Calculated properties

OFR2 run on NbCoTe2 (Cmce), sheet, 2 layers finished: work function = 4.44 eV
HISS run on Cr2Mn (10-10) (P-3m1), 10.2 Å film finished: work function = 4.13 eV
EV93 run on AlSn4 (001) (Ccce), 9.9 Å film finished: work function = 3.72 eV
HSE06 run on WIr2Al, thin film exposing the (110) face, about 10 Å thick finished: work function = 4.79 eV